{"formula": "ClF3 on dried a-SiO2, free OH density 1.4 × 10¹⁴ cm⁻², with strained, exposed Si", "case": "molecular adsorbate, areal density 0.69 nm⁻²", "xc": "HSE06-D3//r2SCAN+rVV10", "remark": "the same calculation in r2SCAN+rVV10 missed its lab check; one small patch, and a learned potential made the glass; the surface is metastable, as it has a lower form; at best metastable, as a reacted form is lower in r2SCAN+rVV10", "adsorption energy (negative if bound) [eV]": -0.48}
{"formula": "fcc Cu Σ3(112)[1-10] symmetric tilt GB with Ti solute", "case": "Cu-site substitution, solute areal density 1.6 nm⁻²", "xc": "PBEsol + Landauer transport", "remark": "the same calculation in r2SCAN missed its lab check on pure metals' clean boundaries; may not be converged", "specific resistance added to the clean boundary's [fΩ m²]": 0.29, "specific resistance [fΩ m²]": 0.394, "mean electron reflection probability [%]": 30.8, "Landauer conductance per area [×10¹⁵ S/m²]": 0.7805}
{"formula": "1,2,4-triazole adsorbed on bare θ-TaN(0001), ending in Ta", "case": "molecular adsorbate, areal density 1.12 nm⁻²", "xc": "r2SCAN+rVV10", "remark": "this method missed its lab check; the surface is metastable, as it has a lower form", "adsorption energy (negative if bound) [eV]": -3.43}
{"formula": "ring-opening reaction of cyclo[CCHCHCHCHCH]* to adsorbed CHCHCHCHCCH over Mo(111)", "xc": "harmonic transition-state theory on optB88-vdW//rev-vdW-DF2", "remark": "the same calculation in rev-vdW-DF2 missed its lab check on barriers", "log10 of the forward rate constant in s⁻¹ (200 °C)": 7.4, "log10 of the forward rate constant in s⁻¹ (300 °C)": 8.4, "log10 of the forward rate constant in s⁻¹ (400 °C)": 9.2, "log10 of the backward rate constant in s⁻¹ (300 °C)": 4.2}
{"formula": "a-HfO2 (6.7 OH/nm²)", "case": "reaction [C4H7O2]* + HfCp(NMe2)3 → NMe2* + [C4H7O2]Hf(C5H5)(NMe2)2* (HfCp(NMe2)3 = (cyclopentadienyl)tris(dimethylamido)hafnium) at a full inhibitor layer of butanoic acid (bound by nPrCOOH + OH* → C4H7O2* + H2O; 5.0 per nm²), less one molecule per cell,, 1.19 nm² surface unit cell, gas-phase pressure of 10 Pa", "xc": "transition-state theory on rev-vdW-DF2//r2SCAN+rVV10", "remark": "not checked against measurements; from a constrained structure, not a true saddle; one patch of a glass that a learned potential made; with estimated vibrations", "log10 of the rate constant of the reaction from the adsorbed state in s⁻¹ (250 °C)": -31.3}
{"formula": "gaseous SiHFClBr⁺", "case": "doublet, cation of: bromochlorofluorosilane", "xc": "ωB97X-D3(BJ)", "Br-Si-H angle [degrees]": 113, "Cl-Si-F angle [degrees]": 114, "Cl-Si-H angle [degrees]": 117, "F-Si-H angle [degrees]": 116}
{"formula": "the gas-phase reaction Hf(iBu)Cl3 → HfCl3 + iBu", "xc": "ωB97M(2)//PBE0-D3(BJ)", "remark": "not checked against measurements", "bond dissociation enthalpy at 298 K [kJ/mol]": 315.7}
{"formula": "gaseous FeI(CO)4⁺", "case": "singlet, cation of: tetracarbonyliodoiron", "xc": "r2SCAN-D4//ωB97X-D3(BJ)", "electronic energy of the triplet relative to the singlet [eV]": 0.76, "electronic energy of the quintet relative to the singlet [eV]": 1.36}